Compound; Space group; Theory; Surface energy [J/m2]
Pd₃Zr₂P₃ (001); Pnma; r²SCAN; 1.11